ullmannite-type IrBiSe, point defect Sn_Bi, 1 out of 8
functional: LDA
remark: doubtful
substitution energy E_sub: -0.10 eV

As2Se3 [P-3m1]
functional: HISS
calculated direct band gap: 1.216 eV
measured: As2Se3 (phase not stated): smallest direct gap 2.0 eV (single crystal, 300 K, optical absorption)